DFT-r2SCAN run on Cs6Pb8Tl (R-3, #148) finished: ρ = 5.82 g/cm3, E_compound − E_competing phases = 43 meV atom⁻¹, E_coh = 2.23 eV/atom, density of states at the Fermi level = 0.11 per eV per atom
DFT-r2SCAN run on Rb2Bi2O5 (Pbam) finished: ρ = 6.66 g/cm3, E_compound − E_competing phases = 65 meV atom⁻¹, E_coh = 3.54 eV/atom, density of states at the Fermi level = 0.17 per eV per atom
r²SCAN+rVV10 run on BaH2Rh (Cmcm, #63) finished: ρ = 5.85 g/cm3, E_compound − E_competing phases = 54 meV atom⁻¹, E_coh = 3.68 eV/atom, density of states at the Fermi level = 0.18 per eV per atom
DFT-r2SCAN run on SSeY (P4/nmm, #129) finished: ρ = 5.18 g/cm3, E_compound − E_competing phases = 67 meV atom⁻¹, E_coh = 5.08 eV/atom, density of states at the Fermi level = 0.14 per eV per atom
DFT-r2SCAN run on Al2W (I4/mmm, #139) finished: ρ = 8.68 g/cm3, E_compound − E_competing phases = 230 meV atom⁻¹, E_coh = 5.01 eV/atom, density of states at the Fermi level = 0.78 per eV per atom
DFT-r2SCAN run on B4GaMo2Sc (P-6m2, #187) finished: ρ = 6.67 g/cm3, E_compound − E_competing phases = 65 meV atom⁻¹, E_coh = 5.96 eV/atom, density of states at the Fermi level = 0.28 per eV per atom
r²SCAN+rVV10 run on Na2SnBi (P4/mmm) finished: ρ = 5.84 g/cm3, E_compound − E_competing phases = 45 meV atom⁻¹, E_coh = 2.37 eV/atom, density of states at the Fermi level = 0.41 per eV per atom
DFT-r2SCAN run on Re2TcSi2 (I4/mmm) finished: ρ = 13.28 g/cm3, E_compound − E_competing phases = 40 meV atom⁻¹, E_coh = 6.39 eV/atom, density of states at the Fermi level = 0.30 per eV per atom
DFT-r2SCAN run on LaPSe (P21/m) finished: ρ = 5.47 g/cm3, E_compound − E_competing phases = -35 meV atom⁻¹, E_coh = 5.06 eV/atom
DFT-r2SCAN run on RbAuF4 (I4/mcm) finished: ρ = 5.23 g/cm3, E_compound − E_competing phases = -100 meV atom⁻¹, E_coh = 3.24 eV/atom [expt.: density 5.25 g/cm³ (KBrF4 type, powder, X-ray density)]
DFT-r2SCAN run on HfMg (P4/nmm, #129) finished: ρ = 7.49 g/cm3, E_compound − E_competing phases = -7 meV atom⁻¹, E_coh = 4.04 eV/atom, density of states at the Fermi level = 0.38 per eV per atom
r²SCAN+rVV10 run on BeCdSiP4 (I-4) finished: ρ = 3.51 g/cm3, E_coh = 3.61 eV/atom
DFT-r2SCAN run on CMo2 (P63/mmc, #194) finished: ρ = 8.59 g/cm3, E_coh = 6.02 eV/atom, density of states at the Fermi level = 0.649 per eV per atom [expt.: CMo2 (phase not stated): density 9.18 g/cm³ (pycnometry); CMo2 (β, hexagonal, P63/mmc): cohesive energy 7.18 eV per atom (atomization energy from thermochemical data at 298 K)]
DFT-r2SCAN run on Mo8P5 (Pm, #6) finished: ρ = 8.24 g/cm3, E_compound − E_competing phases = 31 meV atom⁻¹, E_coh = 5.28 eV/atom, density of states at the Fermi level = 0.54 per eV per atom
DFT-r2SCAN run on Ga2O3 (Cmc21, #36) finished: ρ = 6.13 g/cm3, E_compound − E_competing phases = 31 meV atom⁻¹, E_coh = 4.90 eV/atom [expt.: Ga2O3 (C2/m): cohesive energy 4.94 eV per atom (heats of formation); Ga2O3 (hexagonal): density 6440 kg/m³, or 6.44 g/cm³]
DFT-r2SCAN run on K2P2Pd (Cmcm, #63) finished: ρ = 2.98 g/cm3, E_coh = 3.15 eV/atom [expt.: density 3.142 g/cm³ (K2PdAs2 type, X-ray)]
DFT-r2SCAN run on YCd2In (P4/mmm) finished: ρ = 7.47 g/cm3, E_compound − E_competing phases = 27 meV atom⁻¹, E_coh = 2.56 eV/atom, density of states at the Fermi level = 0.59 per eV per atom
r²SCAN+rVV10 run on Br6PoTl2 (Fm-3m, #225) finished: ρ = 6.06 g/cm3, E_compound − E_competing phases = 24 meV atom⁻¹, E_coh = 2.52 eV/atom
DFT-r2SCAN run on GaMg3Sr (P4/nmm, #129) finished: ρ = 2.99 g/cm3, E_compound − E_competing phases = 1 meV atom⁻¹, E_coh = 2.19 eV/atom, density of states at the Fermi level = 0.30 per eV per atom
r²SCAN+rVV10 run on Be2F6KLi (I-42d, #122) finished: ρ = 2.38 g/cm3, E_compound − E_competing phases = 10 meV atom⁻¹, E_coh = 4.97 eV/atom
DFT-r2SCAN run on AsLuOZn (R-3m, #166) finished: ρ = 8.24 g/cm3, E_compound − E_competing phases = 27 meV atom⁻¹, E_coh = 4.83 eV/atom
r²SCAN+rVV10 run on SnCl3 (C2) finished: ρ = 3.22 g/cm3, E_compound − E_competing phases = 16 meV atom⁻¹, E_coh = 3.03 eV/atom
r²SCAN+U run on F5Li5OV (C2/m, #12) finished: ρ = 3.13 g/cm3, E_compound − E_competing phases = 106 meV atom⁻¹
r²SCAN+rVV10 run on wolframite-type MgWO4 (P2/c) finished: ρ = 6.96 g/cm3, E_compound − E_competing phases = -110 meV atom⁻¹, E_coh = 6.30 eV/atom [expt.: density 6.89 g/cm³]